## CrMo2Ir6Zn3 (Cmmm)
SevenNet-l3i5 (machine-learned potential) results
lowest optical phonon at the zone centre (negative if imaginary): 72.33 cm⁻¹

## TlPbTeCl (R3m)
DFT-PBEsol results
elastic constant C13: 22.89 GPa
elastic constant C33: 40.13 GPa
elastic constant C44: 12.73 GPa
Poisson's ratio (Hill average): 0.340
longitudinal speed of sound in a polycrystal: 2.434 km/s
transverse speed of sound in a polycrystal: 1.200 km/s

## InGaS2 (I4/mcm)
DFT-HSE06 results
calculated band gap: 0.52 eV

## K3InI4 (I4/mmm), uniaxial [100] strain of +3%
DFT-r2SCAN results
mean electronic relative permittivity: 3.489
long-wavelength refractive index (mean over directions): 1.868

## EuCuSF (P4/nmm)
DFT-HSE06 results
remark: without LO-TO splitting
top optical phonon: 314 cm⁻¹

## Ba2AgPO6 (I4/m)
DFT-PBEsol results
volume: 12.8 Å³ per atom

## MgScZr (P3m1)
DFT-HSE06 results
volume: 23.9 Å³ per atom

## ordered Cd0.25Hg0.25Zn0.5Se (Cm)
PET-OMat-S (machine-learned potential) results
energy of formation: -0.54 eV per atom